Calculated properties

hydroxylated (101) face of α-cristobalite SiO2 with 4.9 OH nm⁻² present as single silanols, band of the Si-O stretch of O bonded to Si and W (mixed with the W-O stretch of O bonded to Si and W; one mode per cell) at the reacting site after the step O-SiMe3* + WF6 → O-WF5* + SiMe3F (earlier: SiMe3(NMe2) binds at O-H and loses NMe2 as HNMe2), supercell cross-section 1.6 nm² by DFT-PBEsol (remark: such values missed their lab check in r2SCAN+rVV10; the product may have lower forms) → harmonic wavenumber 1008 cm-1
β-Si3N4(0001) with 6.0 NH2 and 6.0 NH per nm², band of the bend of NH bonded to two Si (mixed with the rock of NH2 bonded to Si; the lower in wavenumber of 2 such; one mode per cell) at the reacting site before the step N-MoF5* + N2H4 → N-MoF4(NHNH2)* + HF (earlier: MoF6 binds at N-H and loses F as HF; one surface proton had also moved), 1.5 nm² cell by rev-vdW-DF2 (remark: such values missed their lab check in r2SCAN+rVV10) → harmonic wavenumber 803 cm-1